Computed values

Compound & Symmetry & System & Method & Remark & Result \\
\hline
reactant complex of the gas-phase abstraction Ir(acac)(CO)2 + H → Ir(CH3C(O)CHC(CH2)O)(CO)2 + H2 & - & doublet; acac: acetylacetonate & ωB97X-D3(BJ) & - & interatomic distance R(C-H) for the bond cleaved during the reaction 1.10 angstrom; C–H Mayer BO (bond cleaved in the reaction) 0.95; interatomic distance for the H-H bond made in the reaction 4.55 angstrom; bond order (Mayer) of the H-H bond created by the reaction 0.00 \\
rhodium aluminide (RhAl) & Pm-3m & substrate-free layer, 0.63 nm thick, parallel to the (110) plane, 3 atomic layers, with 8 Cl atoms/nm² adsorbed in an ordered layer on the top face & DFT-r2SCAN & this method missed its lab check on elements' work functions & average work function of the top and bottom surfaces 4.99 eV \\
a-SiC:H with 42 at.% H (modeled as Si$_{40}$C$_{44}$H$_{60}$) & - & reaction Si-H + NH3 → Si-NH2 + H2 of one molecule with one Si-H bond, mean over 3 typical bonds & r²SCAN on r²SCAN+rVV10 geometries & the same calculation in r2SCAN+rVV10 missed its lab check on reaction energies; the glass is a bond-switching model & net reaction energy (zero at infinitely separated molecule and glass, byproduct evolved as free gas, exothermic negative) 0.17 eV \\
Ta2Si & I4/mcm & 0.2 at.% excess Ta & r²SCAN + dilute-defect thermodynamics & this method missed its lab check on diffusion in compounds; a lower path may exist & effective activation energy for Si-vacancy-mediated diffusion in the basal plane at 300 °C (formation + migration) 7.57 eV; effective activation energy for diffusion in the basal plane via the Si antisite-vacancy pair at 300 °C (formation + migration) 12.74 eV; effective activation energy for diffusion in the basal plane via the Ta antisite-vacancy pair at 300 °C (formation + migration) 6.50 eV; basal-plane apparent activation energy for diffusion by the Si interstitial mechanism at 300 °C, formation plus migration 9.76 eV \\
gaseous W(CO)(PH3)⁺ & - & sextet, cation of: carbonyl(phosphine)tungsten & B2GP-PLYP-D3(BJ)//ωB97X-D3(BJ) & the doublet is spin-contaminated, so the true gap may differ much & sextet-to-doublet electronic energy change 0.59 eV \\
Ir & Fm-3m & free-standing 1.23 nm diameter [100] nanowire, 32 atoms per repeat, 300 K, current along the wire, by projection on atomic spheres & DFT-r2SCAN & - & G$_{undercoordinated}$/G$_{total}$ (ballistic) 74.0 % \\
polar orthorhombic (Pca21) HfO2 with Al on 6.25% of the cation sites and compensating vacancies on 1.56% of the O sites & - & clamped to the polar phase's (001) plane at +2% biaxial strain, in its own lowest orientation, one quasi-random Hf30Al2O63 cell & HSE06 on r²SCAN+rVV10 geometries & not checked against measurements & offset of the highest occupied level from that of the polar Pca2_1 film, aligned at the anions -0.02 eV; lowest unoccupied level relative to that of the polar Pca21 film, aligned at the anions 0.02 eV \\
AlCl3 adsorbate on a free graphene layer & - & coverage 0.77 per nm², intact & rev-vdW-DF2//r²SCAN+rVV10 & not checked against measurements & E$_{ad}$ referenced to 0.5 Al$_{2}$Cl$_{6}$ 0.14 eV \\